Formula	Case	Functional	Remark	Result
F-43m InAs containing 6.6×10²⁰ cm⁻³ of S_As defects (3.7% of As sites)	non-SOC calculation, ordered array of charge-neutral dopants, undoped r2SCAN+rVV10 cell parameters	LAK on r2SCAN geometries	not checked against measurements	band velocity at EF normalised to the undoped value after correction for band folding by the dopant array 0.97; retained spectral weight (unfolded band, Fermi surface) 89 %; site-projected band weight on S (Fermi surface) 2.7 %; replaced-atom character of the undoped band at the Fermi surface 1.4 %
free-standing (100) slab of monoclinic (P21/c) HfO2 with 6 cation layers	after adsorption of 2 HF per 27 Å² on each of the two surfaces	r2SCAN+rVV10	not checked against measurements; sensitive to the arrangement of H; the k-mesh can miss a band edge	Eea relative to the bulk conduction-band edge (mean of both sides) 3.41 eV
splitting of chemisorbed COH into adsorbed CO and a hydrogen adatom on Si-terminated Mo5Si3(110)	-	r2SCAN+rVV10//rev-vdW-DF2	not checked against measurements	reaction energy relative to isolated adsorbed species, without coadsorbate interactions -0.83 eV
polar orthorhombic (Pca21) Hf0.5Zr0.5O2 with Ca on 3.12% of the cation sites and compensating vacancies on 1.56% of the O sites	biaxially strained (+3%) (111) film, single Zr16Hf15CaO63 SQS, coherent polarization reversal by exchange of the polar and nonpolar spacer layers	HSE06 on r2SCAN+rVV10 geometries	not checked against measurements; may be too low, as this method's own top may lie elsewhere	switching barrier Eb 19.2 meV per formula unit
amorphous phase of InGaZnO4 (3 K/ps quench)	In atom (with a share of the trapped electrons; neighbours O at 2.16, 2.22, 2.24, 2.27 and 2.36 Å; nearest metal Ga at 2.76 Å; 4.39 Å from the defect) at interstitial H (charge -1; as a hydroxyl; nearest metals Zn at 2.3 Å, Zn at 2.5 Å, In at 2.6 Å, In at 2.6 Å and Ga at 3.0 Å)	r2SCAN	a learned potential made the glass; it may ionize in a larger cell; metals trap two of the electrons, and in HSE06 such forms are almost never as stable as charge +1	additional s electron count in the atom's sphere compared with its defect-free value 0.10
gaseous SiMe(OSiH3)	name: methyl(siloxo)silicon	ωB97M-V//ωB97X-D3(BJ)	-	E(cation//cation) − E(cation//neutral) -0.53 eV; anion energy change on optimisation from the neutral molecule's geometry -0.20 eV
perovskite (CaTiO3)_8 containing 1 substitutional Hf at Ti positions	stress-free, space group P1, pseudocubic axes a ≤ b ≤ c, single domain at 0 K and fixed strain	LDA	the same calculation in r2SCAN+rVV10 missed its lab check; functionals disagree on how polar it is; the cell is polar, so this may be a frozen ferroelectric's response; r2SCAN+rVV10 overestimates undoped CaTiO3's permittivity	lowest principal static dielectric constant 167; principal static dielectric constant ε2 (ε1 ≤ ε2 ≤ ε3) 196; largest principal static dielectric constant 267
cleavage of the Si–Ge bond by aqueous F⁻ in the SiF3-GeH3 cluster model of SiGe	extra explicit waters: 3, etchant: 1 M, mechanism: associative	PBE0-D3(BJ)/SMD//B3LYP-D4	this method missed its lab check	G(TS4) − G(separated reactants) at 25 °C (TS4 involving 2 H transfers) 7.2 kJ mol⁻¹; Gibbs free energy of the product complex relative to the separated reactants at 25 °C -99.3 kJ mol⁻¹